Computed values

Crystal & Symmetry & Case & Theory & Remark & Result & experiment \\
\hline
Ge3 Si11 & Cm & - & DFT (PBEsol) & - & lattice constant a 27.65 Å; lattice constant b 3.876 Å; lattice constant c 5.476 Å & - \\
Co1 Ge1 Ir1 Si1(100) surface & P2$_1$ & film 4.7 angstroms in thickness & r2SCAN meta-GGA & - & work function 4.70 eV & - \\
1T-platinum disulphide & - & two-dimensional crystal, thickness 1 layer & DFT (PBE) & - & electron affinity 4.46 eV & - \\
C2 In2 Na1 Tl1 & P$\bar{6}$m2 & zinc substitutional on thallium (ZnTl), site fraction 1/4 & WC & doubtful: it includes the strain energy of another functional's geometry & substitution energy 1.16 eV & - \\
B1 lithium fluoride(001) surface & - & film 5.9 angstroms in thickness & DFT-LDA & - & surface energy 0.49 J/m² & LiF (Fm-3m): surface energy 0.34 J/m² (single crystal) \\
Ga1 K3 O3 & C2/m & barium substitutional on potassium (BaK) (6-fold site), site fraction 1/12 & DFT (PBEsol) & doubtful & substitution energy -0.02 eV & - \\
C1 N2 Zr3(010) surface & Immm & film 9.2 angstroms in thickness & DFT (PBE) & - & calculated band gap 0.00 eV & - \\
niobium(IV) selenide & P6$_3$/mmc & - & LDA (VWN) & - & density of states within about 0.2 eV of the Fermi level 0.924 states/eV per atom & - \\
S2 Se2 Sn1 V1 & Pm & - & PBE+D3(BJ) & - & density of states within about 0.2 eV of the Fermi level 0.472 states/eV per atom; spin polarisation near the Fermi level 49.27 %; largest spin moment on one atom 0.828 μB & - \\
O8 Sn3 Zn2 & P6$_3$mc & neutral zinc vacancy defect (VZn) (4-fold site), 26 atoms per supercell & DFT-LDA & - & net spin moment of the cell 2 μB; largest spin moment on one atom 0.514 μB & - \\
Hf1 O4 W1 & Cmmm & - & CHGNet 0.3.0 (machine-learned potential) & doubtful: it relaxed to a cell whose proportions differ from the given one's by over 8%; without LO-TO splitting & highest zone-center phonon 632 cm⁻¹ & - \\
Li1 S4 Ta2 & P$\bar{3}$m1 & two-dimensional crystal, thickness 1 layer & PBE+D3(BJ) & - & mean distance to the nearest neighbour 2.474 Å; height between the outermost atoms 9.463 Å; lattice constant a 3.321 Å & - \\
Co3 Ni1 Si2 & P2$_1$/m & - & revPBE & doubtful: it includes the strain energy of another functional's geometry & formation energy -0.37 eV per atom & - \\
yttrium oxide chloride(101) surface & P4/nmm & film 9.9 angstroms in thickness & DFT-LDA & - & electron affinity 2.46 eV & - \\
scotlandite (lead sulphite) & - & (010) surface, film 8.0 angstroms in thickness & DFT (PBEsol) & - & calculated smallest direct gap 2.595 eV & - \\
Cd6Se5Te & P3m1 & neutral Te-on-Se antisite (site 5 of 5), 36-atom cell, from the pure elements & DFT (PBEsol) & - & formation energy 0.42 eV & - \\